First-principles data

With hybrid DFT (HSE06), we obtain for a vacancy of B beside O on N's site in free-standing monolayer h-BN (remark: such sites, shapes and spins missed their lab check) a d$_{NN}$(O–B), q = -2 of 1.36 Å and a net Bader charge of O in the -2 charge state of -1.61 e.